First-principles data

Calculations on Mg4TiTa3N8 (space group R-3m) with r2SCAN yield an electronic DOS at the Fermi energy of 0.25 per eV per atom.